CaMnF2I2 in R-3m by PET-OMat-S (machine-learned potential) → average volume per atom 34.5 A^3/atom